According to B2GP-PLYP-D3(BJ)//ωB97X-D3(BJ), the gas-phase dissociative ionization e⁻ + Ni(dmamp)2 → Ni(dmamp)⁺ + dmamp + 2 e⁻ (dmamp: 1-dimethylamino-2-methyl-2-propoxo) (remark: not checked against measurements) has a thermodynamic threshold energy at 0 K of 11.16 eV. According to r²SCAN-D4//PBE0-D3(BJ), the gas-phase reaction Sc(Me-amd)Cp2 → Sc(CH3NC(CH2)NCH3)Cp + CpH (Me-amd: N,N'-dimethylacetamidinate) (remark: not checked against measurements) has a molar enthalpy of reaction at 298 K of 298.0 kJ mol⁻¹.